First-principles data

| Compound | Space group | Theory | Result |
|---|---|---|---|
| BaAgZn | P63/mmc | r²SCAN | CIE L* 85; a* coordinate in CIELAB color space 1; CIELAB b* 4; C*_ab 4 |
| calcium cerium phosphide (CaCe3P4) | Cmmm, no. 65 | r²SCAN | CIE L* 69; a* coordinate in CIELAB color space 2; CIELAB b* 2; C*_ab 3 |
| Hf2MnCo6 | Fmmm | r²SCAN | local magnetic moment on Hf -0.31 Bohr magnetons; local magnetic moment on Mn 2.91 Bohr magnetons |
| copper manganese titanium sulfide (Cu2MnTiS4) | I-42m, no. 121 | r²SCAN | separation of the two highest valence bands in the VBM spin channel 0.00 eV |
| Ag2RbPSe2S2 | C2, no. 5 | r2SCAN+rVV10 | average atomic basin volume of rubidium from Bader analysis 25.2 Å³; average atomic basin volume of silver from Bader analysis 21.9 Å³; average atomic basin volume of phosphorus from Bader analysis 12.6 Å³; average atomic basin volume of selenium from Bader analysis 29.9 Å³; average atomic basin volume of sulfur from Bader analysis 25.8 Å³ |
| calcium thallium lead nitride (Ca7Tl2PbN2) | Cmmm, no. 65 | r²SCAN | abs. cross section per particle volume (small sphere in water, 400–700 nm) 18 μm²/μm³; abs. cross section per particle volume (small sphere in water, 700–1350 nm) 8.9 μm²/μm³ |
| Sr2PdCuIn4 | Amm2 | r²SCAN | B_0 48 GPa |
| Sr-Ni-Pt-Al compound Sr2NiPt3Al4 | P-4m2, no. 115 | r²SCAN | Sr-4d N(E_F) per eV per Sr atom 0.41; Ni-3d N(E_F) per eV per Ni atom 0.63; Pt-5d N(E_F) per eV per Pt atom 0.26; Al-3p N(E_F) per eV per Al atom 0.47 |